SrDy2O4 (Pnma) by r2SCAN+rVV10 (remark: 4f moments left out) => net magnetic moment μ 0.00 μB/atom
Ho4HfIr5 (P4/mmm) by r²SCAN (remark: 4f moments left out) => net magnetic moment μ 0.00 μB/atom
Na2LiAlF6 (P21/c) by r2SCAN+rVV10 => net magnetic moment μ 0.00 μB/atom
LuAgSe2 (P212121) by HSE06 => net magnetic moment μ 0.00 μB/atom
LaRh3P (P4mm) by r²SCAN => net magnetic moment μ 0.00 μB/atom
monoclinic samarium oxymolybdate by HSE06 (remark: 4f moments left out) => net magnetic moment μ 0.00 μB/atom
Y2NS (R-3m) by r2SCANh => net magnetic moment μ 0.00 μB/atom
BiGa2S4 (P4/nnc) by r2SCAN+rVV10 => net magnetic moment μ 0.00 μB/atom
Ti2Ag5 (I4/mmm) by r²SCAN => net magnetic moment μ 0.00 μB/atom
K2Zr2O5 (Pnna) by r²SCAN => net magnetic moment μ 0.00 μB/atom
Y3PbC (Pm-3m) by r²SCAN => net magnetic moment μ 0.00 μB/atom
Ca4Y2Al7Cr2SiO24 (P1) by r2SCAN+U (remark: the magnetic order is undecided) => net magnetic moment μ 0.07 μB/atom